formula, space group, case, lab value, functional, remark, result
orthorhombic ordered TiSi0.5Ge0.5, "Pmmm, No. 47", -, -, vdW-DF-cx, -, density of states within about 0.2 eV of the Fermi level 0.588 states/eV per atom; mean Fermi velocity 3.691 10⁵ m/s
cubic Na2MnI6, "Fm-3m, No. 225", -, -, DFT-PBEsol, without LO-TO splitting, highest zone-center phonon 216 cm⁻¹
triclinic CuAgSb2O4, "P1, No. 1", -, -, DFT-PBEsol, doubtful: it relaxed to a cell whose proportions differ from the given one's by over 8%, hole mass (harmonic mean over directions) 2.345 m_e
zincblende MgSe, "F-43m, No. 216", -, -, PBEsol+D3(BJ), -, electron effective mass 0.19 electron masses
rhombohedral Al6Ge5, "R-3c, No. 167", -, -, DFT-PBEsol, -, bulk modulus 73 GPa
monoclinic ZrVO4, "P2/c, No. 13", treated as non-magnetic, -, DFT-r2SCAN, -, density of states within about 0.4 eV of the Fermi level 0.608 states/eV per atom; energy relative to the ferromagnetic start 491.6 meV per V atom
V2Ir3Hg, P4/mmm, -, -, DFT-r2SCAN, -, density 16.23 g/cm³; mean distance to the nearest neighbour 2.613 Å; lattice constant a 2.835 Å; lattice constant c 11.19 Å; mean distance from the Hg site to its 12 nearest neighbours 2.953 Å
ilmenite CdSnO3, -, -, -, DFT-r2SCAN, -, electron effective mass 0.20 electron masses
orthorhombic ordered VAuAl1.5Ga0.5, "Fmmm, No. 69", -, -, DFT-PBEsol, -, volume 14.7 Å³ per atom
LiTiRhPb, F-43m, -, -, DD-RSH-CAM, -, calculated smallest direct gap 1.864 eV
hexagonal SiO2, "P6322, No. 182", "ε_[0001] = -2.4%, uniaxial", "unstrained SiO2 (amorphous, fused silica): band gap = 9.0 eV (298 K)", DFT-HSE06, -, calculated band gap 7.26 eV
cubic TaCo2, "Fd-3m, No. 227", -, -, DFT-HSE06, -, calculated band gap 0.00 eV